formula; case; functional; IP [eV]
MgPbO2; ultrathin sheet, +3% biaxial strain in its plane; RPBE; 4.52
GaN; sheet; PBE; 5.30